Computed values

HSE06 ΔSCF on r2SCAN geometries predicts that an In atom (with a share of the trapped electrons; neighbours O at 2.10, 2.16, 2.21 and 2.27 Å; nearest metal Ga at 2.73 Å; 1.8 Å from the defect) at an O vacancy (charge 0; the missing O was bonded to 2 In and 1 Ga; nearest metals Ga at 1.6 Å, In at 1.8 Å, In at 2.5 Å, In at 3.3 Å and In at 3.5 Å) in amorphous In-Ga-Zn oxide (In:Ga:Zn = 4:1:1) (remark: not checked against measurements; a learned potential made the glass) has a core-electron binding energy shift ΔCEBE of In 3d from the In mean in the defect-free film of -0.23 eV. r2SCAN ΔSCF on HSE06 geometries predicts that an In atom (bonded to 5 O at 2.10 to 2.39 Å; 2.5 Å from the defect's centre; 1.1 Å into the bixbyite In2O3 from the interface) at an O vacancy (charge +2; 0.1 Å into the amorphous Al2O3 from the interface) in a stack of amorphous Al₂O₃ on the (001) surface of bixbyite In₂O₃ (remark: atoms' shifts narrowly missed their lab check; one small model of the interface; includes a wider rearrangement of the stack; a final state kept from drawing electrons into an empty level) has an In 3d core-level shift (CLS) referenced to the same atom in the defect-free cell of 1.27 eV. r2SCAN ΔSCF predicts that an In atom (neighbours O at 2.07, 2.22, 2.24, 2.25, 2.26 and 2.32 Å; nearest metal Ga at 3.10 Å) in amorphous mixed oxide of indium, gallium and zinc in the atomic proportions 1:3:2 (pristine structure from quench run 8) (remark: not checked against measurements; a learned potential made the glass) has a core-electron binding energy shift ΔCEBE of In 3d from the In mean in the defect-free film of 0.18 eV. r2SCAN ΔSCF predicts that an In atom (neighbours O at 2.12, 2.13, 2.13, 2.17 and 2.18 Å; nearest metal Zn at 2.99 Å; 2.37 Å from the defect) at an O vacancy (charge +2; the missing O was bonded to 2 In and 1 Ga; nearest metals Ga at 2.1 Å, In at 2.4 Å, In at 2.4 Å, In at 3.5 Å and Ga at 3.7 Å) in amorphous In-Ga-Zn oxide (In:Ga:Zn = 3:2:1) (remark: not checked against measurements; a learned potential made the glass; without the cell's charged background, about 0.2 eV higher per unit of positive charge) has a core-electron binding energy shift ΔCEBE of In 3d from the In mean in the defect-free film of 0.17 eV.